First-principles data

ZnCdH4F8 in F222 by hybrid DFT (HSE06) => density 4.110 g/cm³, mean distance to the nearest neighbour 1.291 Å, lattice constant a 5.456 Å, lattice constant b 9.615 Å, lattice constant c 10.28 Å, mean distance from the Zn site to its 8 nearest neighbours 2.198 Å
InLu3C in Pm-3m, no. 221, +1.6% biaxial strain in the (110) plane by DFT (r2SCAN) => density 9.745 g/cm³, mean distance to the nearest neighbour 2.591 Å, shortest distance from Lu to its first shell of neighbours 2.395 Å, longest distance from Lu to its first shell of neighbours 2.421 Å, strain normal to the (110) plane -0.636 %
ZnMg4SeTe4 in Imm2 by DFT (r2SCAN) => density 4.022 g/cm³, mean distance to the nearest neighbour 2.697 Å, lattice constant a 4.442 Å, lattice constant b 4.445 Å, lattice constant c 31.45 Å, mean distance from the Mg site to its 4 nearest neighbours 2.736 Å
Fe6CoMn2Ni3 in P4mm by DFT-PBEsol (remark: doubtful) => density 8.882 g/cm³, mean distance to the nearest neighbour 2.450 Å, lattice constant a 2.454 Å, lattice constant c 21.11 Å, mean distance from the Mn site to its 12 nearest neighbours 2.453 Å
AlZr12Si5C6 in P-62m, no. 189 by DFT (r2SCAN) => density 5.636 g/cm³, mean distance to the nearest neighbour 2.443 Å, lattice constant a 5.757 Å, lattice constant c 13.70 Å, mean distance from the Zr site to its 3 nearest neighbours 2.311 Å
CO2 in P42/mnm, no. 136 by DFT (r2SCAN) => density 2.681 g/cm³, mean distance to the nearest neighbour 1.462 Å, lattice constant a 5.045 Å, lattice constant c 2.142 Å, shortest distance from C to another atom 1.462 Å; vs experiment: CO2 (solid, Pa-3): density = 1.565 g/cm³ (193 K)
ScTiCu in P4/nmm by DFT (r2SCAN) => density 4.970 g/cm³, mean distance to the nearest neighbour 2.708 Å, lattice constant a 3.089 Å, lattice constant c 10.95 Å, mean distance from the Sc site to its 13 nearest neighbours 3.125 Å
Na2TeO4 in I4/mmm, no. 139 by DFT-PBEsol => density 4.288 g/cm³, mean distance to the nearest neighbour 2.000 Å, lattice constant a 3.912 Å, lattice constant c 12.02 Å, mean distance from the Na site to its 9 nearest neighbours 2.691 Å; vs experiment: Na2TeO4 (orthorhombic, Pbcn): density = 4.28 g/cm³ (measured density)
C2H2N2S2 in Pbca, no. 61, at 4.5 GPa by r²SCAN+D3(BJ) => density 2.142 g/cm³, mean distance to the nearest neighbour 1.282 Å, shortest distance from H to its first shell of neighbours 1.046 Å, longest distance from H to its first shell of neighbours 1.079 Å, change in volume -18.48 %
zinc-blende SiGe in F-43m, -1% uniaxial strain along [001] by hybrid DFT (HSE06) => density 3.936 g/cm³, mean distance to the nearest neighbour 2.399 Å, shortest distance from Ge to its first shell of neighbours 2.399 Å, longest distance from Ge to its first shell of neighbours 2.399 Å, mean transverse strain 0.286 %
SnInCu2 in Amm2, no. 38 by DFT (r2SCAN) => density 8.409 g/cm³, mean distance to the nearest neighbour 2.594 Å, lattice constant a 4.085 Å, lattice constant b 3.645 Å, lattice constant c 9.565 Å, shortest distance from Sn to another atom 2.690 Å
tetragonal TlS in I4/mcm by DFT (r2SCAN) => density 7.343 g/cm³, mean distance to the nearest neighbour 2.778 Å, lattice constant a 7.874 Å, lattice constant c 6.898 Å, mean distance from the S site to its 2 nearest neighbours 2.574 Å; vs experiment: density = 7.62 g/cm³ (tetragonal), a = 7.77, c = 6.79 Å (TlSe type, normal conditions)